r²SCAN+D3(BJ) gives a neutral W vacancy (next to 3 Se and 3 Te) in W2SSe2Te [P3m1] (24-atom cell) (remark: doubtful: the moment doesn't fit the electron count, so bands are partly filled on this k-mesh) a total spin moment per cell of 0.751 Bohr magnetons and a maximum local spin moment of 0.117 Bohr magnetons.
r²SCAN+SOC predicts that the MgHfSn2 (11-20) surface [R-3m] (8.3 Å film) has an electronic density of states near the Fermi level (within about 0.2 eV) of 0.488 states/eV per atom.
hybrid DFT (HSE06) gives the FeCoNi (001) surface [Pnma] (7.4 Å film) a calculated energy band gap of 0.00 eV.
DFT (r2SCAN) gives In2Al3GaP3As3 [P1] a cell parameter a of 4.018 Å, a b of 6.631 Å, a cell parameter along the c axis of 10.68 Å, a mass per unit volume of 4.148 g/cm³, a mean nearest-neighbour distance of 2.438 Å and an average bond length from Ga to its 4 closest atoms of 2.434 Å.
PET-OMat-S (machine-learned potential) predicts that the RhPd (10-11) surface [P-3m1] (9.1 Å film) has a surface energy σ of 1.82 J/m^2.
DFT (r2SCAN) gives the Na2Li2NpO5 (010) surface [Cm] (9.0 Å film) an ionisation energy of 3.80 eV.
DFT (r2SCAN) gives the (100) surface of AuAg4In [Cmmm] (6.1 Å film) a surface energy σ of 0.94 J/m^2.
r²SCAN+SOC predicts that substitutional Sb on the Zn site in Ti2ZnN [P6_3/mmc] (1 in 8) has an electronic density of states near the Fermi level (within about 0.4 eV) of 0.446 states/eV per atom.